DFT results

Ca2NiRuO6(001) [C2/m], Ni-terminated, with O beneath, from the bulk band edges by DFT-HSE06 => ionisation energy 4.87 eV
SrCa2V2O8 [R-3], (01-15) surface, ending in O over O and O, from the bulk band edges by DFT-r2SCAN => ionisation energy 7.59 eV
Ti2V2Ru(101) [I4/mmm], terminated by half a layer of Ru, with V beneath by DFT-r2SCAN => work function φ 3.57 eV
BaPd2InGa [P4/nmm], Pd migration by the interstitial mechanism, path: the easiest by r2SCAN on a learned potential's paths => E_m 0.43 eV
Ba6Bi3O(221) [Cmc21], Ba-terminated, with Ba and Ba beneath and, on the other side, terminated by 2 Ba, with Ba beneath by r2SCAN+rVV10 => average surface energy 0.42 J/m2, isotropic part of the mean tensile surface stress 0.4 N/m
MgGa2SiN4 [I-42m], aluminum atom occupying a magnesium lattice site, optimal growth conditions for forming the defect by r2SCAN with HSE06 band edges => E_f(q = +1, E_F = E_VBM) -2.63 eV, E_f(q = 0, E_F = E_VBM) 1.51 eV
Ca3SbBO3 [P63/mmc], antimony-on-oxygen antisite defect by r2SCAN with HSE06 band edges (remark: further charges may be stable) => full width at half maximum of the emission band at room temperature for hole capture at charge -1 0.45 eV
Cu2HfSe3 [C2/m], iron atom occupying a hafnium lattice site, optimal growth conditions for forming the defect by r2SCAN with HSE06 band edges (remark: further charges may be stable) => midgap formation energy 0.60 eV
SrRh2F11(101) [I4/mcm], F-terminated, with F and F beneath, from the bulk band edges by DFT-r2SCAN => electron affinity (EA) 7.98 eV
BaCu4As2 [R-3m], (0001) surface, ending in Cu over Cu and As by DFT-r2SCAN => outward relaxation of surface Cu atoms relative to the slab center -0.44 Å
BaSe2O5(011) [P21/c], terminated by half a layer of O, with Se, O, O, Se, half a layer of O and O beneath, from the bulk band edges by DFT-r2SCAN => electron affinity (EA) 2.90 eV
Y3SeO7(201) [C2221], O-terminated, with Se beneath and, on the other side, O-terminated, with Y beneath by DFT-r2SCAN => isotropic part of the mean tensile surface stress 0.5 N/m